Relaxed structures from a DFT study of In on P's site at the In core of the 30° Shockley partial in InP (F-43m)

They can include metastable forms and reference structures, such as a clean host or a free molecule. Learned potentials proposed many of the starting structures, and made any amorphous part.

The defect in the dipole's cell (In289P287), relaxed in r2SCAN:
576
Lattice="22.3452 -20.4671 0.9988 21.172 20.4671 -0.9253 0 0 16.707" pbc="T T T"
P 13.008 9.776 -0.404
In 15.436 10.622 -0.282
In 29.905 10.646 -0.333
P 15.464 13.18 -0.271
P 17.9 6.382 -0.226
P 25.144 6.371 -0.179
In 20.317 7.226 -0.185
In 27.547 7.224 -0.229
P 20.285 9.781 -0.212
P 27.511 9.778 -0.248
In 22.698 10.627 -0.202
P 22.696 13.184 -0.175
In 25.102 14.033 -0.203
In 17.879 14.057 -0.199
P 22.813 2.965 -0.092
In 17.975 3.832 -0.149
In 25.217 3.816 -0.104
P 17.94 16.619 -0.134
P 25.127 16.588 -0.128
In 20.369 17.475 -0.089
In 15.865 0.441 0.038
In 22.943 0.412 0.042
P 13.526 -0.479 0.138
In 13.548 -3.034 0.29
In 27.978 -2.998 0.256
P 30.524 -7.237 0.394
P 32.97 -3.751 0.385
In 11.174 -6.564 0.482
In 32.946 -6.335 0.481
P 11.225 -4.049 0.49
P 8.735 -7.28 0.619
In 6.344 -3.009 0.731
In 35.422 -2.913 0.778
P 6.396 -0.446 0.865
In 4.062 0.467 0.977
P 42.916 -0.43 1.052
In 40.501 0.423 1.072
P 35.593 -0.368 1.216
P 4.412 3.001 1.233
In 6.862 3.832 1.297
P 6.924 6.387 1.416
In 35.911 3.935 1.536
P 9.978 -0.638 1.625
P 35.961 6.478 1.566
In 9.362 7.203 1.615
P 11.897 2.918 1.715
P 33.515 3.143 1.733
In 11.797 10.669 1.662
In 14.307 3.822 1.845
P 14.249 6.377 1.765
In 31.129 7.325 1.761
P 16.657 9.778 1.815
P 31.123 9.863 1.754
In 26.312 10.625 1.85
In 28.815 3.837 1.948
P 21.529 6.374 1.912
P 28.757 6.396 1.86
In 16.674 7.222 1.851
In 23.941 7.22 1.911
P 23.905 9.777 1.885
In 19.072 10.638 1.87
P 19.086 13.198 1.892
P 26.303 13.181 1.872
In 21.501 14.048 1.918
P 19.192 2.971 1.961
P 26.421 2.969 1.996
In 21.604 3.819 1.988
P 21.558 16.607 1.995
In 23.969 17.47 1.981
P 31.246 -0.45 2.052
P 24.152 -0.447 2.144
In 12.247 0.409 2.141
In 19.358 0.423 2.146
In 26.541 0.415 2.144
In 21.933 -16.621 2.228
P 16.954 -0.427 2.189
P 19.525 -17.485 2.27
P 22.004 -14.061 2.323
In 24.42 -13.213 2.333
In 21.991 -6.393 2.341
P 21.923 -3.839 2.268
In 17.103 -2.979 2.299
In 24.336 -2.998 2.284
In 33.505 0.658 2.335
In 17.201 -13.179 2.391
P 24.443 -10.654 2.368
P 17.199 -10.626 2.422
In 19.609 -9.788 2.371
In 26.864 -9.811 2.415
P 26.852 -7.252 2.387
P 19.579 -7.234 2.356
In 14.75 -6.398 2.445
P 14.708 -3.842 2.406
P 29.225 -3.846 2.369
In 31.644 -2.958 2.408
In 29.276 -6.404 2.463
In 9.959 -3.102 2.472
P 31.728 -10.69 2.56
In 12.373 -9.808 2.568
P 12.354 -7.259 2.607
P 34.162 -7.224 2.596
In 7.531 -6.44 2.718
In 36.598 -6.396 2.796
P 7.557 -3.888 2.77
In 7.829 0.429 2.793
P 36.653 -3.835 2.859
In 39.099 -3.003 2.976
P 2.961 -0.436 3.075
In 0.565 0.435 3.112
P 39.368 -0.452 3.18
In 36.979 0.381 3.263
P 8.14 2.928 3.368
P 37.099 2.966 3.556
In 10.596 3.724 3.741
P 10.587 6.306 3.725
In 34.767 7.292 3.674
P 32.346 6.515 3.829
In 13.004 7.21 3.833
P 13.007 9.783 3.769
In 32.385 3.984 3.866
P 17.894 6.364 3.948
P 27.522 9.793 3.934
In 15.433 10.634 3.887
In 29.921 10.662 3.861
P 15.456 13.196 3.896
P 15.531 2.966 3.971
P 30.042 2.966 4.012
In 17.958 3.81 4.031
P 25.154 6.378 4.002
In 20.309 7.223 3.99
In 27.557 7.237 3.954
P 20.286 9.781 3.96
In 22.698 10.634 3.972
P 22.711 13.194 3.997
In 17.878 14.044 3.986
In 25.119 14.052 3.971
P 25.185 16.614 4.042
P 22.823 2.97 4.089
In 25.226 3.822 4.081
P 17.943 16.602 4.07
In 20.363 17.464 4.096
P 27.743 -0.454 4.247
P 20.59 -0.437 4.227
In 15.663 0.423 4.237
In 22.985 0.419 4.234
In 30.134 0.388 4.196
P 23.131 -17.475 4.312
In 25.551 -16.613 4.324
In 18.318 -16.624 4.368
P 25.629 -14.056 4.425
In 20.798 -13.206 4.418
P 23.207 -7.243 4.435
In 18.376 -6.391 4.448
P 18.317 -3.837 4.381
P 25.564 -3.848 4.388
In 20.719 -2.988 4.352
In 27.986 -3.001 4.437
P 13.223 -0.436 4.367
P 18.389 -14.06 4.461
In 28.054 -13.211 4.495
P 20.812 -10.646 4.456
P 28.091 -10.649 4.514
In 16 -9.791 4.523
In 23.227 -9.8 4.453
P 15.972 -7.24 4.516
In 25.627 -6.404 4.465
P 32.988 -3.735 4.547
In 13.473 -2.986 4.472
P 13.597 -10.636 4.626
In 30.52 -9.801 4.629
P 30.533 -7.228 4.569
In 11.108 -6.354 4.669
In 32.954 -6.319 4.657
P 11.054 -3.763 4.684
P 8.728 -7.252 4.805
In 6.428 -3 4.897
In 35.466 -2.983 4.969
P 6.741 -0.441 4.982
In 4.296 0.427 5.107
In 33.613 0.646 5.143
P 42.892 -0.443 5.254
In 40.504 0.431 5.311
P 35.868 -0.483 5.388
P 4.449 2.981 5.393
In 6.886 3.815 5.452
P 6.935 6.377 5.577
In 35.968 3.905 5.669
P 35.979 6.454 5.737
In 9.366 7.203 5.783
In 11.796 10.67 5.837
P 11.842 2.882 5.921
P 33.589 3.089 5.911
P 14.232 6.351 5.942
P 31.13 9.821 5.933
In 14.275 3.789 6.032
P 28.765 6.381 6.035
In 16.661 7.203 6.02
In 31.154 7.271 5.95
P 16.655 9.759 5.975
In 19.07 10.625 6.045
In 26.303 10.625 6.025
P 19.193 2.973 6.135
In 28.842 3.82 6.09
P 21.525 6.378 6.086
In 23.935 7.224 6.083
P 23.897 9.78 6.062
P 19.093 13.183 6.067
P 26.291 13.179 6.055
In 21.505 14.043 6.09
In 23.979 17.475 6.141
P 26.441 2.965 6.173
In 21.602 3.824 6.161
P 21.57 16.601 6.166
P 16.968 -0.437 6.285
P 24.191 -0.439 6.339
P 31.511 -0.381 6.256
In 19.362 0.424 6.281
In 26.598 0.411 6.346
P 19.518 -17.476 6.445
In 21.926 -16.613 6.405
P 22.003 -14.054 6.5
In 24.416 -13.198 6.51
P 24.447 -10.641 6.543
P 19.582 -7.232 6.539
In 21.994 -6.391 6.52
P 14.707 -3.855 6.532
P 21.929 -3.835 6.453
P 29.27 -3.818 6.541
In 17.1 -2.988 6.455
In 24.342 -2.992 6.462
In 17.21 -13.183 6.564
P 17.203 -10.629 6.605
In 19.612 -9.788 6.55
In 26.87 -9.798 6.594
P 26.868 -7.237 6.562
In 14.754 -6.408 6.602
In 29.294 -6.381 6.639
In 31.7 -2.918 6.591
In 12.103 0.4 6.561
P 31.73 -10.69 6.734
In 12.366 -9.813 6.705
P 12.353 -7.267 6.697
P 34.161 -7.223 6.775
In 7.518 -6.445 6.908
In 9.921 -3.1 6.912
In 36.601 -6.416 6.988
P 7.521 -3.899 6.992
P 36.659 -3.861 7.069
In 39.091 -2.99 7.166
P 3.028 -0.432 7.163
In 0.639 0.439 7.229
In 7.677 0.444 7.221
P 39.338 -0.435 7.403
In 36.948 0.472 7.475
P 8.09 2.961 7.57
P 9.93 -0.628 7.736
P 37.117 3.022 7.747
In 34.762 7.294 7.835
In 10.56 3.737 7.937
P 10.575 6.313 7.902
P 13.006 9.771 7.94
P 32.378 6.404 8.006
In 12.997 7.203 8.007
In 29.904 10.643 8.02
P 15.556 2.972 8.143
In 32.426 3.83 8.052
P 17.895 6.383 8.126
In 27.546 7.221 8.119
P 20.279 9.784 8.143
P 27.509 9.776 8.105
In 15.44 10.597 8.057
P 15.478 13.148 8.057
P 30.038 2.983 8.194
In 17.969 3.834 8.203
In 25.22 3.819 8.243
P 25.141 6.374 8.173
In 20.311 7.229 8.168
In 22.691 10.631 8.152
P 22.691 13.187 8.182
In 17.887 14.038 8.157
In 25.096 14.037 8.152
P 17.958 16.596 8.242
P 25.122 16.592 8.228
P 22.815 2.967 8.26
In 20.382 17.464 8.272
P 20.543 -0.432 8.402
P 27.889 -0.429 8.417
In 15.858 0.441 8.39
In 22.949 0.414 8.395
In 30.321 0.442 8.364
P 23.149 -17.472 8.473
In 25.568 -16.614 8.481
In 20.703 -2.984 8.527
P 13.521 -0.481 8.491
In 18.347 -16.609 8.558
P 25.636 -14.057 8.588
P 18.4 -14.049 8.641
In 20.807 -13.199 8.599
P 20.821 -10.64 8.633
In 23.234 -9.794 8.63
P 23.217 -7.236 8.61
In 18.362 -6.386 8.624
In 25.636 -6.393 8.637
P 18.295 -3.83 8.558
P 25.583 -3.834 8.558
In 13.545 -3.035 8.644
In 28.005 -2.984 8.599
In 28.064 -13.223 8.661
P 28.093 -10.658 8.688
In 15.984 -9.788 8.697
P 15.953 -7.232 8.695
P 30.533 -7.232 8.746
P 32.989 -3.739 8.739
P 13.571 -10.618 8.796
In 30.52 -9.807 8.805
In 11.17 -6.563 8.836
In 32.954 -6.324 8.841
P 11.222 -4.049 8.843
P 8.732 -7.283 8.973
In 6.338 -3.005 9.087
In 35.461 -2.948 9.156
P 6.392 -0.443 9.22
In 4.056 0.466 9.334
P 43.021 -0.449 9.404
In 40.642 0.43 9.438
P 35.739 -0.412 9.503
P 4.406 3 9.585
In 6.858 3.825 9.649
P 6.919 6.379 9.768
In 35.96 3.925 9.865
P 35.974 6.47 9.902
P 9.974 -0.637 9.98
In 9.357 7.19 9.967
In 11.791 10.643 10.01
P 11.893 2.917 10.068
P 14.245 6.375 10.116
In 31.15 7.286 10.069
P 31.129 9.832 10.089
P 33.599 3.032 10.169
In 14.303 3.821 10.198
P 28.764 6.39 10.201
In 16.67 7.221 10.206
P 16.652 9.775 10.17
P 23.899 9.78 10.238
In 19.068 10.634 10.229
In 26.306 10.627 10.198
P 26.3 13.183 10.225
P 19.186 2.973 10.312
P 26.429 2.965 10.335
In 21.597 3.823 10.334
In 28.822 3.833 10.27
P 21.523 6.377 10.263
In 23.933 7.224 10.259
P 19.082 13.193 10.257
In 21.496 14.046 10.279
In 23.966 17.469 10.343
P 21.555 16.604 10.365
P 16.948 -0.427 10.539
P 24.189 -0.441 10.478
P 31.483 -0.422 10.526
In 12.243 0.408 10.494
In 19.349 0.425 10.493
In 26.592 0.41 10.451
P 19.554 -17.476 10.621
In 21.955 -16.614 10.578
P 21.932 -3.834 10.618
In 24.346 -2.993 10.63
P 22.014 -14.055 10.676
In 17.212 -13.177 10.739
In 24.428 -13.209 10.684
P 24.446 -10.649 10.719
In 19.613 -9.785 10.722
P 19.584 -7.23 10.707
P 26.854 -7.248 10.737
In 21.997 -6.389 10.69
P 29.234 -3.84 10.715
In 17.101 -2.98 10.651
P 17.204 -10.624 10.772
In 26.866 -9.809 10.766
In 14.749 -6.401 10.796
In 29.278 -6.404 10.812
P 14.706 -3.845 10.758
In 9.957 -3.101 10.826
In 31.662 -2.98 10.781
P 31.72 -10.706 10.913
In 12.371 -9.812 10.917
P 34.153 -7.257 10.948
P 12.353 -7.263 10.959
In 33.829 0.57 10.957
In 36.605 -6.471 11.13
In 7.526 -6.435 11.068
P 7.554 -3.884 11.123
P 36.657 -3.941 11.202
In 7.823 0.428 11.15
In 39.073 -3.029 11.335
P 2.972 -0.439 11.444
P 39.51 -0.488 11.505
In 0.579 0.432 11.498
In 37.204 0.481 11.474
P 8.136 2.926 11.723
P 37.181 3.043 11.887
In 34.774 7.284 12.011
In 10.593 3.719 12.096
P 10.584 6.3 12.08
P 13.003 9.772 12.124
In 32.353 3.994 12.17
P 32.345 6.521 12.166
In 13.001 7.203 12.188
In 29.921 10.661 12.187
P 15.529 2.967 12.324
P 17.89 6.368 12.307
P 25.151 6.379 12.345
In 20.307 7.223 12.346
In 27.553 7.239 12.288
P 20.283 9.78 12.319
P 27.521 9.794 12.278
In 15.43 10.623 12.25
In 22.696 10.633 12.329
P 15.448 13.181 12.262
In 17.865 14.046 12.346
In 25.118 14.05 12.327
P 22.817 2.969 12.43
P 30.017 2.986 12.362
In 17.956 3.813 12.386
In 25.217 3.823 12.412
P 22.709 13.192 12.356
P 17.924 16.605 12.438
P 25.185 16.612 12.401
In 30.116 0.42 12.504
In 20.345 17.467 12.458
P 27.743 -0.456 12.58
P 20.585 -0.438 12.566
In 15.662 0.424 12.59
In 22.979 0.418 12.553
P 23.13 -17.477 12.673
In 18.384 -16.565 12.722
In 25.549 -16.622 12.682
P 18.318 -3.837 12.732
P 25.566 -3.844 12.738
In 20.72 -2.989 12.701
P 13.223 -0.436 12.719
P 25.621 -14.067 12.779
P 18.417 -14.014 12.817
In 20.823 -13.181 12.773
In 28.044 -13.232 12.849
P 20.822 -10.627 12.809
In 23.236 -9.79 12.805
P 23.21 -7.235 12.787
In 18.377 -6.391 12.798
In 25.629 -6.401 12.816
In 13.474 -2.986 12.825
In 27.989 -3.005 12.784
P 28.067 -10.675 12.868
In 16 -9.791 12.872
P 30.476 -7.29 12.924
P 15.973 -7.24 12.867
P 32.876 -3.887 12.904
P 13.598 -10.642 12.972
In 30.493 -9.848 12.983
In 11.109 -6.355 13.02
In 32.894 -6.433 13.014
P 11.055 -3.764 13.036
P 8.729 -7.254 13.146
In 35.324 -3.118 13.235
In 6.428 -3.001 13.253
P 6.739 -0.443 13.343
In 35.605 -0.459 13.439
In 4.293 0.424 13.477
P 42.87 -0.439 13.63
In 40.473 0.433 13.702
P 4.447 2.978 13.754
In 6.884 3.81 13.809
P 6.931 6.37 13.933
In 35.981 3.908 14.013
P 35.975 6.462 14.084
In 9.363 7.192 14.139
In 33.387 0.793 14.235
In 11.793 10.652 14.197
P 11.844 2.883 14.276
P 33.518 3.284 14.309
P 14.232 6.353 14.3
In 31.132 7.309 14.27
P 16.65 9.767 14.345
P 31.124 9.851 14.27
In 14.277 3.79 14.388
In 28.799 3.844 14.435
P 21.529 6.374 14.439
P 28.753 6.399 14.377
In 16.66 7.209 14.382
In 23.939 7.22 14.434
P 23.901 9.775 14.414
In 19.068 10.628 14.404
In 26.308 10.621 14.375
P 19.088 13.187 14.426
P 26.296 13.175 14.407
In 21.502 14.045 14.447
P 19.195 2.972 14.487
P 26.411 2.969 14.511
In 21.605 3.82 14.511
P 21.565 16.603 14.522
In 23.976 17.474 14.497
P 16.971 -0.436 14.636
In 19.367 0.423 14.628
In 26.533 0.416 14.65
P 24.145 -0.448 14.668
P 31.253 -0.43 14.672
P 19.521 -17.47 14.812
In 21.93 -16.615 14.77
P 21.923 -3.839 14.804
In 17.101 -2.987 14.807
In 24.336 -2.999 14.812
P 22.004 -14.055 14.858
In 17.208 -13.171 14.918
In 24.416 -13.202 14.867
P 24.441 -10.645 14.898
In 19.612 -9.784 14.904
In 26.863 -9.807 14.95
P 19.579 -7.23 14.893
P 26.851 -7.247 14.92
In 21.992 -6.393 14.873
P 14.708 -3.853 14.884
P 29.237 -3.833 14.904
In 31.676 -2.97 14.949
In 12.107 0.401 14.915
P 17.201 -10.619 14.959
P 12.356 -7.267 15.048
In 14.755 -6.407 14.954
In 29.274 -6.398 14.996
P 31.724 -10.704 15.089
In 12.371 -9.815 15.054
P 34.153 -7.248 15.132
In 7.523 -6.451 15.257
In 36.589 -6.41 15.35
P 7.526 -3.905 15.344
In 9.924 -3.101 15.265
P 36.605 -3.858 15.398
In 39.026 -2.974 15.509
P 3.005 -0.431 15.529
In 0.609 0.433 15.607
In 7.683 0.444 15.576
P 39.156 -0.4 15.732
In 36.735 0.602 15.825
P 8.094 2.961 15.926
P 9.935 -0.629 16.09
P 37.102 3.104 16.134
In 34.764 7.301 16.192
In 10.563 3.739 16.293
P 10.577 6.315 16.261
In 32.31 4.011 16.419
P 32.334 6.54 16.363
In 12.999 7.207 16.366
P 15.561 2.973 16.498
P 29.978 3.012 16.539
In 30.052 0.46 16.711
P 23.145 -17.477 16.84
In 25.565 -16.616 16.841
P 27.697 -0.453 16.761
P 20.538 -0.434 16.755
In 18.347 -16.586 16.915
P 25.634 -14.059 16.946
P 18.294 -3.829 16.912
P 25.56 -3.848 16.917
In 20.702 -2.986 16.88
P 18.396 -14.031 16.996
In 20.805 -13.193 16.952
In 28.061 -13.226 17.016
P 28.09 -10.661 17.043
P 20.817 -10.638 16.988
In 23.23 -9.798 16.986
P 23.207 -7.242 16.966
In 18.362 -6.385 16.979
In 25.624 -6.404 16.996
In 15.985 -9.782 17.053
P 15.953 -7.227 17.05
P 13.573 -10.611 17.151
In 30.516 -9.811 17.157
